BaZr$_{4}$S$_{8}$ (space group R$\bar{3}$m, rhombohedral)
functional: r2SCAN+rVV10
minimum swap energy ΔE$_{swap}$ over pairs of unlike atoms: 4.04 eV